First-principles data

Q: What does PBEsol, quasi-harmonic to first order give for Nd₃ThN₄ [Pm3̄m]?
A: The orientationally averaged linear TEC α at T = 300 K (GGA-PBEsol) is 8.5 ×10⁻⁶ K⁻¹, the PBEsol mean coefficient of linear thermal expansion (CLTE) between 300 and 1000 K is 9.2 ×10⁻⁶ K⁻¹, the average Grüneisen parameter at 300 K (PBEsol) is 1.87 and the PBEsol thermal pressure coefficient at 300 K is 4.11 MPa/K.

Task: estimate the hybrid DFT (HSE06) result for Mg2CdAs2 [I-42d].
Answer: calculated Eg 1.36 eV

Q: What does DFT-PBEsol give for ScPd₃Ag [Cm]?
A: The magnetization M is 0.00 μB per atom.

Q: What does r2SCAN+rVV10 give for Sr₂MgP₂ [Cmc2₁]?
A: The formation energy per atom is -1.24 eV atom⁻¹.

Task: estimate the hybrid DFT (HSE06) result for AgAuO2 [C2/m].
Answer: calculated lowest direct bandgap 1.89 eV, ρ_calc 8.84 g/cm^3 and E_compound − E_competing phases 34 meV atom⁻¹

Task: estimate the r2SCAN+rVV10 result for NaAu₅Cd₄ [P4/mmm].
Answer: calculated Eg 0.00 eV

Task: estimate the r2SCAN+U result for tungsten trioxide [C2].
Answer: magnetization M 0.00 μB per atom

Task: estimate the r2SCAN+rVV10 result for zirconium monoiodide [R3̄m].
Answer: width of the photon-energy range with indefinite permittivity 0.00 eV, CIELAB chroma 6, CIELAB L* 70, a* value -3, b* -6 and α_sol (flat surface) 64 %

Task: estimate the optB86b-vdW result for BiIrBr₆ [R3].
Answer: formation energy per atom -0.47 eV atom⁻¹

Task: estimate the Boltzmann equation in r2SCAN result for NaYTiO₄ [P4̄2₁m] (temperature: 300).
Answer: BTE-calculated mean phonon thermal conductivity κph at 300 K using the r²SCAN functional 2.47 W m-1 K-1, r2SCAN phonon thermal conductivity κph in the direction of poorest heat conduction at 300 K 1.52 W m-1 K-1, r2SCAN anisotropy ratio (max/min) of the lattice thermal conductivity κL at 300 K 1.9, r2SCAN average phonon linewidth-to-frequency ratio at 300 K 5.3 % and relative coherence contribution to the lattice thermal conductivity at 300 K (BTE, r2SCAN) 32 %

Task: estimate the r2SCAN+rVV10 result for indium oxybromide [Pmmn].
Answer: magnetization M 0.00 μB per atom

Q: What does hybrid DFT (HSE06) give for SiBrCl [P2₁/m]?
A: The calculated lowest direct bandgap is 2.76 eV.

Q: What does DFT (r2SCAN) give for Li2HgAl [F-43m]?
A: The magnetization M is 0.00 μB per atom.

Task: estimate the r2SCAN+rVV10, for the best-conducting or the mean polarisation result for BaTlSn₄ [P6/mmm].
Answer: lowest plasmon resonance energy (max-conductivity or avg. polarization) 11.70 eV

Task: estimate the PBEsol, for one domain at 0 K result for Li2HgBr4 [Pmn21].
Answer: unsigned longitudinal piezoelectric modulus d in the c direction 21.0 pC/N

Task: estimate the PBEsol with the coupling to phonons result for Rh₂PbBi [P6̄m2].
Answer: electronic specific heat coefficient γ 6.22 mJ/(mol K²)

Task: estimate the DFT-PBEsol result for MgZr₃N [Pm3̄m].
Answer: ρ_calc 5.76 g/cm^3 and N(EF) 0.46 per eV per atom

Q: What does DFT (r2SCAN) give for imiterite (Ag₂HgS₂)?
A: The E_compound − E_competing phases is 12 meV atom⁻¹.

Task: estimate the r2SCAN+rVV10 result for TlInI2 [R-3m].
Answer: atomic volume 41.6 Å^3/atom

Q: What does DFT (r2SCAN) give for potassium cyanamide [C2/m]?
A: The formation energy per atom is -0.60 eV atom⁻¹.

Q: What does DFT (r2SCAN) give for hexagonal Li3Sb [P63/mmc]?
A: The formation energy per atom is -0.74 eV atom⁻¹.

Task: estimate the linear response in PBEsol result for PdAuBi₂ [P3̄m1].
Answer: λep 0.52

Task: estimate the DFT (r2SCAN) result for LiCu₂P₂ [I4/mmm].
Answer: ρ_calc 4.62 g/cm^3, E_compound − E_competing phases -21 meV atom⁻¹, atomization energy per atom 3.62 eV atom⁻¹ and N(EF) 0.19 per eV per atom

Q: What does DFT (r2SCAN) give for KGe₃P [P3m1]?
A: The calculated Eg is 0.11 eV.

Q: What does HSE06 with spin-orbit coupling give for AgHg2GaTe4 [Pm]?
A: The proportion of spin along one axis at the top of the valence band (HSE06 functional) is 99 %, the HSE06 spin-splitting energy ΔE at the VBM is 92 meV, the Rashba parameter at the valence band maximum (HSE06) is 4.60 eV Å, the overall single-axis fraction of the VBM spin texture (HSE06) is 77 % and the valley splitting at the valence band maximum (HSE06) is 0.000 meV.

Q: What does DFT-PBEsol give for LuAl₂B₆ [P6/mmm] (wavelength: 633, thickness: 10)?
A: The lowest of the three principal plasma energies is 5.57 eV, the R(633 nm) is 50 %, the plasmonic quality factor −ε1/ε2 at 633 nm is 0.23, the CIELAB L* is 68, the a* value is 12 and the b* is 5.

Task: estimate the DFT-PBEsol result for Sm3TaO7 [Ama2].
Answer: maximum longitudinal piezoelectric stress coefficient 4.13 C/m², maximum longitudinal piezoelectric strain coefficient 39.0 pC/N, highest longitudinal piezoelectric g constant 84.5 mV m/N, largest shear component of the piezoelectric tensor dij 36.6 pC/N, hydrostatic charge constant (dh) 26.3 pC/N and largest squared coupling factor of the longitudinal thickness mode 28.9 %

Q: What does DFT (r2SCAN) give for LaY₂IrCl₃ [P2₁/m]?
A: The ρ_calc is 5.06 g/cm^3, the E_compound − E_competing phases is 69 meV atom⁻¹, the atomization energy per atom is 5.17 eV atom⁻¹ and the N(EF) is 0.32 per eV per atom.

Task: estimate the DFT (r2SCAN) result for KCoO₂ [P6₃/mmc].
Answer: magnetization M 0.00 μB per atom

Task: estimate the hybrid DFT (HSE06) result for calcium hexaboride [Pm3̄m].
Answer: magnetization M 0.00 μB per atom

Task: estimate the r2SCAN+rVV10 result for La₃AlCl₂ [P4/mmm].
Answer: site magnetic moment (max.) 0.06 μ_B, volume magnetization μ0M 0.03 T, absolute spin polarisation at the Fermi level 4 % and energy change from FM to the most stable non-FM ordering 10.5 meV per magnetic atom

Q: What does hybrid DFT (HSE06) give for Cs2SiTe3 [C2/m]?
A: The calculated Eg is 1.84 eV.